{"compound": "a bilayer of PtSSe (S-Pt-Se from the bottom) in AbC AcB stacking", "system": "sites lettered from the bottom, anions in capitals", "method": "r²SCAN+rVV10", "remark": "not checked against measurements", "E_VBM relative to the top-surface vacuum level, at k = Γ + 0.25(K − Γ) [eV]": -5.142, "layer-resolved VBM weight (layer 1, numbered bottom to top) [%]": 60, "layer-resolved VBM weight (layer 2, numbered bottom to top) [%]": 40, "conduction band edge at a fraction 0.77 of the path from Γ to K with respect to the vacuum level above the slab [eV]": -4.197, "fraction of the CBM state localized on layer 1 from the bottom [%]": 7, "fraction of the CBM state localized on layer 2 from the bottom [%]": 93}
{"compound": "amorphous oxide of Ga and Zn in the atomic ratio 5:1", "system": "Ga atom (bonded to 5 O; 3.83 Å from the defect) at interstitial H (charge -1; as a hydroxyl; nearest metals Zn at 2.5 Å, Ga at 2.5 Å, Zn at 2.6 Å, Ga at 2.8 Å and Ga at 3.0 Å)", "method": "HSE06 on r²SCAN geometries", "remark": "such values missed their lab check; a learned potential made the glass; metals trap two of the electrons", "C_Q(⁷¹Ga) [MHz]": 27.5}
{"compound": "m-HfO2", "system": "(Sc_{Hf}–Mg_{Hf}) defect complex, charge 0, spin 1/2, about C1 symmetry, nucleus: O with 3 Hf at 2.05 to 2.12 Å, 3.26 Å from the atom with the most spin", "method": "r²SCAN on HSE06 geometries", "¹⁷O CQ [MHz]": -0.91, "atomic spin population (Voronoi partitioning) [electrons]": 0.073}
{"compound": "the reaction AlH3(N(CH3)3)* → AlH3* + N(CH3)3* on Ru(0001) precovered with 3.1 Me-amd per nm²", "system": "1.59 nm² cell, Me-amd: N,N'-dimethylacetamidinate", "method": "r²SCAN+rVV10//rev-vdW-DF2", "remark": "the same calculation in rev-vdW-DF2 missed its lab check on clean surfaces' barriers; the barrier may be too high, as the path starts above the reactants' lowest state; the clean surface's cell may differ in width", "ΔETS relative to the clean surface (gas-phase reference for both) [eV]": 1.19}
{"compound": "α-cristobalite SiO2(101) with 4.9 single silanols per nm²", "system": "band of the bend of OH bonded to Si and Zr (mixed with the Si-O stretch of OH bonded to Si; one mode per cell) at the reacting site after the step Zr-O-H* + Hf(NMe2)4 → Zr-O-Hf(NMe2)3* + HNMe2 (earlier: ZrCl4 binds at O-H and loses Cl as HCl, then H2O replaces the grafted group's Cl with OH, releasing HCl (three times)), 1.6 nm² cell", "method": "r²SCAN+rVV10", "remark": "such values missed their lab check in r2SCAN+rVV10; the product may have lower forms", "band position (harmonic approximation) [1/cm]": 996}
{"compound": "TiSi2O6 (amorphous)", "system": "one CH4 molecule, at one cell's bottleneck, in a ring of 3 Ti, 4 Si and 7 O atoms, centred 2.17 Å from the nearest atom of the undisturbed glass, closest contact H to O 2.09 Å, at the transition state", "method": "r²SCAN+rVV10", "remark": "a learned potential made the glass", "ω_harm of the guest (7th highest mode, fixed host) [1/cm]": 1370, "ω_harm of the guest (8th highest mode, fixed host) [1/cm]": 1350, "ω_harm of the guest (9th highest mode, fixed host) [1/cm]": 1330, "ω_harm of the guest (10th highest mode, fixed host) [1/cm]": 530, "ω_harm of the guest (11th highest mode, fixed host) [1/cm]": 450, "ω_harm of the guest (12th highest mode, fixed host) [1/cm]": 400}
{"compound": "a free-standing (111) film of 5 cation layers cut from non-polar orthorhombic (Pbcn) Hf0.5Zr0.5O2", "system": "indexed on a 4.9 × 5.7 × 5.2 Å cell, Hf and Zr in alternate planes, at -1.5% biaxial strain, bare", "method": "one-shot HSE06 on r²SCAN+rVV10 orbitals and geometries", "remark": "this method missed its lab check; it may have no barrier to the lower form; only metastable; the k-mesh can miss a band edge", "IP (bulk VBM, P⁺ surface) [eV]": 8.40, "IP (bulk VBM, P⁻ surface) [eV]": 8.28}
{"compound": "the reaction CH3CH2I* → CH2CH2I* + H* on Mo(110) precovered with 2.3 (Cp) per nm²", "system": "1.75 nm² cell", "method": "r²SCAN+rVV10//rev-vdW-DF2", "remark": "the same calculation in rev-vdW-DF2 missed its lab check on clean surfaces' barriers; the clean surface's value is doubtful; the saddle is mainly another motion than the bond's breaking; the clean surface's cell may differ in width; further bonds break past the saddle", "ΔETS relative to the clean surface (gas-phase reference for both) [eV]": 0.27}